At the MS0 level, ordered Sc<sub>0.1</sub>In<sub>0.3</sub>Ga<sub>0.2</sub>Al<sub>0.4</sub>N [C2, no. 5] (remark: doubtful: it includes the strain energy of another functional's geometry) shows an energy of mixing from In2GaAl2N5 and Sc2GaAl2N5 in the I-4m2 structure of -5.680 meV/atom.
According to LDA (VWN), the (11-20) La<sub>3</sub>BiS<sub>2</sub> surface [P-3m1, no. 164] (4.3 Å slab) (remark: doubtful) has a density of states within about 0.2 eV of the Fermi level of 0.895 states/eV per atom.
According to r²SCAN, the (110) surface of SrZrPd2 [P4/mmm] (4.8 Å film) has a surface energy of 0.9 J/m².
At the MACE-MPA-0 (machine-learned potential) level, Pb<sub>2</sub>HgO<sub>2</sub>Cl<sub>2</sub> [C2/m, no. 12] shows a volume of 23 Å³ per atom.
According to PBEsol, the (100) ordered Zr<sub>0.5</sub>Ti<sub>0.5</sub>Si surface [Pmn2<sub>1</sub>, no. 31] (3.7 Å slab) has a surface energy of 2.1 J/m².
According to optB86b-vdW, a substitutional germanium impurity at the platinum site (Ge<sub>Pt</sub>) (next to 11 Pt and 1 Ti) in TiPt<sub>8</sub> [I4/mmm, no. 139] (6.25% Ge-doped) has a density of states within about 0.4 eV of the Fermi level of 0.708 states/eV per atom.
According to PBEsol+DMFT, a substitutional rhodium impurity at the platinum site (Rh<sub>Pt</sub>) (site 2 of 2) in HfSnPt<sub>2</sub>Se<sub>8</sub> [P2/m, no. 10] (1 in every 4 substituted) has a largest lasting moment of a d shell in the paramagnet of 0.048 μB and a largest instantaneous moment of a d shell of 1.132 μB.
According to PBE0, a neutral O interstitial in CaSO4 [I41/a] (24-atom cell) has a calculated widest gap near the Fermi level of 7.757 eV and a calculated gap between filled and empty levels of 7.757 eV.
At the r²SCAN level, Pb substituting for Sn in Cs2ZnSnTe4 [I-42m] (1 in 4) shows a lattice constant a of 9.229 Å, a lattice constant c of 7.384 Å, a mean distance from the doped site to its 4 nearest neighbours of 2.873 Å and a change in volume per atom of 0.340 %.
According to PBEsol, the (110) surface of TiVWMn [F-43m] (4.2 Å film) has a work function of 4.5 eV.
According to r2SCAN+D3(BJ)-ATM, the (11-20) VMoN<sub>2</sub> surface [P-6m2, no. 187] (8.4 Å slab) has a density of states within about 0.2 eV of the Fermi level of 0.415 states/eV per atom.
According to PET-MAD-S 1.6 (machine-learned potential), a substitutional antimony impurity at the tantalum site (Sb<sub>Ta</sub>) in TaPd [P4/nmm, no. 129] (1 in every 16 substituted) has a substitution energy of 0.6 eV.
According to LDA, Si<sub>11</sub>C [P3m1, no. 156] has a density of states within about 0.4 eV of the Fermi level of 0.079 states/eV per atom.
At the r²SCAN level, VTlF<sub>2</sub> [R-3m, no. 166] shows a lattice constant a of 3.283 Å, a lattice constant c of 25.03 Å, a density of 6.255 g/cm³, a mean distance to the nearest neighbour of 2.392 Å and a shortest distance between two atoms of 2.100 Å.
At the SOGGA level, PtPb2 [I4/mcm] shows a density of states within about 0.2 eV of the Fermi level of 0.517 states/eV per atom.
According to TM, a neutral arsenic monovacancy (V<sub>As</sub>) in ordered Ga<sub>0.25</sub>Al<sub>0.75</sub>As [I-42m, no. 121] (supercell size: 32 atoms, reference: pure elements) (remark: doubtful: it includes the strain energy of another functional's geometry) has a defect formation energy of 3.9 eV.